DFT results

bare anatase TiO2(101), ordered monolayer of the amine C4H11N (R-NH2 → RNH2*, R = butyl), 3.45 molecules per nm², 2 per cell | rev-vdW-DF2 (remark: this kind of calculation missed its lab check) | adlayer thickness from the outermost atom of the uncoated surface to that of the adsorbates, disregarding hydrogen 4.1 Å
α-cristobalite SiO2(101) surface with 4.9 single silanol groups per nm², F atom (in a molecule with no bond to the surface; bonded to C; one of 3 alike) of intact adsorbed CF3COOH, adsorbed at an areal density of 0.61/nm² | r2SCAN ΔSCF on r2SCAN+rVV10 geometries (remark: not checked against measurements) | chemical shift ΔEb of the fluorine 1s binding energy relative to fluorine bonded to carbon in CF3COOH vapour -0.40 eV | F 1s BE shift, initial-state part (reference: F bonded to C in gas-phase CF3COOH) 0.22 eV | final-state relaxation contribution to the F 1s chemical shift from fluorine bonded to carbon in the free CF3COOH molecule -0.62 eV
bare (110)-oriented molybdenum surface, C atom (bonded to H and 2 C, and to Mo of the surface; C-C 1.44 to 1.47 Å, C-surface Mo 2.46 Å) of intact adsorbed thiophene, adsorbed at an areal density of 0.89/nm² | RPBE ΔSCF on r2SCAN+rVV10 geometries (remark: its lab check passed, but had no case like this; at best metastable, as a reacted form is lower) | C 1s core-level binding energy relative to EF (calibrated against one experimental peak) 284.60 eV
amorphous mixed oxide of indium, gallium and zinc in the atomic proportions 1:1:4, O atom (bonded to 4 Zn; to 1 In and 3 Zn without the defect; 3.55 Å from the defect) at an O vacancy holding one H (charge +1; as H on metal; the missing O was bonded to 4 Zn; nearest metals Zn at 2.0 Å, Zn at 2.0 Å, Zn at 2.0 Å, Zn at 3.0 Å and Zn at 3.4 Å) | r²SCAN (remark: such values missed their lab check; a learned potential made the glass) | electric quadrupole coupling constant C_Q of the O-17 nucleus -1.47 MHz | EFG tensor asymmetry 0.61